Computed values

Crystal; Space group; Case; Theory; Remark; Result
AsH3 adsorption on hydroxylated hexagonal La2O3(0001), OH coverage 10.0 nm⁻²; -; undissociated, 0.83 molecules/nm²; rev-vdW-DF2//r²SCAN+rVV10; "not checked against measurements; one of several forms of this termination; the surface is metastable, as it has a lower form; a bond of the surface opens"; adsorption energy (negative if bound) -0.30 eV
Al,Ta-codoped polar orthorhombic HfO2 (Pca2₁) with 6.25% Al and 6.25% Ta on the cation sites; -; epitaxially strained to the (001) plane of the polar phase at 0% biaxial strain, in its own lowest-energy orientation, single Hf28Al2Ta2O64 SQS; r²SCAN+rVV10; -; "effective coordination number of Al 5.7; mean bond length of Al 1.960 Å; effective coordination number of Hf 6.6; mean bond length of Hf 2.124 Å; effective coordination number of Ta 6.6; mean bond length of Ta 2.037 Å"
a shorted capacitor of wurtzite Al0.67Sc0.33N (0001) between Pt(111) electrodes; -; 8 cation planes thick, ordered alloy with zigzag chains of the rarer cation, fcc Pt strained to fit the film, abrupt single-domain model, with Nb in place of the metal of the electrode's first plane at its top interface, polarized away from the top interface; TASK on r²SCAN+rVV10 geometries; "not checked against measurements; an electrode reconstructed"; shift of the top interface's electron barrier from the unmodified interface's -1.23 eV
o-Hf0.5Zr0.5O2(100)/a-SiO2 heterostructure; -; "O vacancy (charge +2; 0.6 Å into the amorphous SiO2 from the interface; nearest its centre are O at 1.5 Å, O at 2.0 Å and Si at 2.2 Å) in a stack"; PBEsol on HSE06 geometries; "atoms' shifts narrowly missed their lab check; one small model of the interface; the alloy is an ordered stand-in; includes a wider rearrangement of the stack; atoms move off their sites"; "initial-state O 1s binding-energy shift caused by the defect (one atom 2.7 Å from the defect's centre) 0.55 eV; initial-state Si 2p binding-energy shift caused by the defect (one atom 2.7 Å from the defect's centre) 0.23 eV; initial-state O 1s binding-energy shift caused by the defect (one atom 3.0 Å from the defect's centre) 0.18 eV; initial-state O 1s binding-energy shift caused by the defect (one atom 3.1 Å from the defect's centre) 0.47 eV; initial-state Si 2p binding-energy shift caused by the defect (one atom 3.2 Å from the defect's centre) 0.21 eV; initial-state O 1s binding-energy shift caused by the defect (one atom 3.3 Å from the defect's centre, the lower in value of 2 sorts there) 0.10 eV"
reactant complex (RC) for the ligand-exchange reaction MoOF4 + Al(C2H5)3 → MoO(C2H5)F3 + Al(C2H5)2F in the gas phase; -; spin multiplicity 1; PW6B95-D3(BJ)//ωB97X-D3(BJ); not checked against measurements; enthalpy at 298 K relative to the separated reactants -42.4 kJ/mol
zinc-blende GaP; F-43m; Ga on P's site, charge -1, spin 1/2, about Cs symmetry, nucleus: P with 4 Ga at 2.36 to 2.37 Å, 3.9 Å from the atom with the most spin, mean of 2 alike; HSE06; the isotropic part lacks core polarization; "isotropic ³¹P hyperfine coupling a 63.8 MHz; axial ³¹P hyperfine coupling b (A∥ = a + 2b) 18.5 MHz"
Si–N bond cleavage in the silicon nitride cluster model Si(NHSiH3)2(NH2)-NH2 by HF with HCl in aqueous solution; -; reactants plus 3 explicit H2O, preformed etchant complex conc. 1 M, associative mechanism; PBE0-D3(BJ)/SMD//B3LYP-D4; "this method missed its lab check; the change with temperature is unreliable; ωB97M-V's Si-N barriers are far below those from measured etch rates"; log10 of the Eyring rate per bond in s⁻¹ (80 °C, 1 mol/L of preassociated etchant) 4.5
RhAl; Pm-3m; randomly placed W atoms on Rh sites, 6.1 per 100 lattice sites, or 12% of the Rh sites, atoms at rest, averaged over directions; PBEsol + Kubo-Greenwood; -; "residual resistivity 135 μΩ cm; residual resistivity per defect concentration 22 μΩ cm per % of sites"